Computed values

We ran HSE06 on Si on Hf's site next to Ta on Hf's site in monoclinic HfO2 (P21/c) (charge 0, spin 1/2, about C1 symmetry, nucleus: O with 1 Si at 1.67 Å and 2 Hf at 2.13 to 2.18 Å, 1.67 Å from the atom with the most spin) and found that its p-orbital spin population in the atom's PAW sphere is 0.038 electrons.